First-principles data

We ran B2GP-PLYP-D3(BJ)//ωB97X-D3(BJ) on the gas-phase electron–CF₃OH collision process yielding the CF₂OH⁺ fragment ion, a neutral F atom and 2 free electrons (parent molecule: trifluoromethanol) (remark: this method's mean absolute error is over its lab check's limit) and found that its reaction threshold energy from thermochemistry at 0 K is 13.15 eV. We ran B3LYP-D4/C-PCM with no outer waters on the [Ti(C₅H₇NO₄)(OH)₂(H₂O)] species in an aqueous medium (distorted octahedral, singlet, ligand bound by 1 amine N and 2 carboxyl O; ligand, in any protonation state: L-glutamate) and found that its internuclear distance between the most positively charged H and the O bonded to it is 0.971 Å, its zero-point energy (ZPE) is 479.1 kJ/mol and its titanium coordination number (CN) is 6. We ran ωB97M-V//ωB97X-D3(BJ) on the gas-phase dissociative electron attachment e⁻ + HfMe(NMe2)2 → HfMe(NMe2)⁻ + NMe2 (remark: not checked against measurements) and found that its reaction threshold energy from thermochemistry at 0 K is 3.68 eV. We ran DD-PBE0 on HSE06 geometries on the O(C)–V(Si) pair in 4H-carborundum [P6₃mc] (polytype: 4H, defect charge: +1, total spin: 3/2, C site: hexagonal, Si site: quasi-cubic, approx. defect point group: Cs) (remark: a state with opposed spins is lower; not HSE06's ground state) and found that its total spin population on the C atoms is 2.78 electrons, its total spin population on the O atoms is 0.02 electrons and its total spin population on the Si atoms is 0.20 electrons.